ωB97X-D3(BJ) gives gaseous VHEt3 (name: triethylhydridovanadium) a Hirshfeld charge on V of 0.38 e, a Hirshfeld (stockholder) charge of the terminal H directly attached to the central V of -0.16 e, a least positive Hirshfeld charge on one ethyl ligand of -0.10 e, a most positive Hirshfeld charge on one ethyl ligand of -0.07 e, a Hirshfeld spin on V of 1.04 and an unpaired spin population on the terminal H of the central V from Hirshfeld analysis of -0.01.